Computed values

ZrHfSr2O6 in No. 123 by SevenNet-l3i5+D3(BJ) (machine-learned potential) => formation energy from the elements -3.4 eV/atom